Simulation summary

At the r2SCAN ΔSCF level, scandium on the hafnium site next to tantalum on the hafnium site (ScHf–TaHf) in ordered Hf₀.₅Zr₀.₅O₂ (Pc, monoclinic) (polar orthorhombic phase, Hf and Zr in alternate (001) planes, charge 0, atom: Ta with 7 O at 1.94 to 2.21 Å, part of the defect) (remark: such values missed their lab check, which had only other elements; the frozen core may make Ta's shifts 10 to 20% too large) shows a Ta 4f core-level binding energy shift relative to substitutional Ta on the Hf site in charge state +1 of -0.19 eV, a Ta 4f initial-state CLS vs. Ta_Hf (q = +1) of -0.20 eV and a Ta 4f XPS shift due to final-state effects (referenced to tantalum substituting for hafnium in the +1 charge state) of 0.01 eV.
According to PBEsol ΔSCF on r2SCAN geometries, Cl on Se's site next to Ta on W's site in 2H-WSe2 (P63/mmc) (2H polytype, at the measured lattice, charge 0, atom: Ta with 1 Cl at 2.50 Å and 5 Se at 2.54 to 2.56 Å, part of the defect) (remark: such values missed their lab check, which had only other elements; the frozen core may make Ta's shifts 10 to 20% too large) has a Ta 4f core-level binding energy shift relative to substitutional Ta on the W site in charge state -1 of 0.64 eV.
According to HSE06 ΔSCF on r2SCAN geometries, tantalum on the hafnium site next to yttrium on the hafnium site (TaHf–YHf) in monoclinic HfO₂ (charge 0, atom: Ta with 7 O at 1.91 to 2.21 Å, part of the defect) (remark: such values missed their lab check, which had only other elements; the frozen core may make Ta's shifts 10 to 20% too large) has a Ta 4f core-level binding energy shift relative to substitutional Ta on the Hf site in charge state +1 of -0.31 eV.